Within BSE on r2SCAN, tetraarsenic tetrasulfide [P2₁/c] is found to have a S K-edge linear dichroism of 0.58 Mb and a BSE core-exciton binding energy of the first S K-edge peak of 0.8 eV.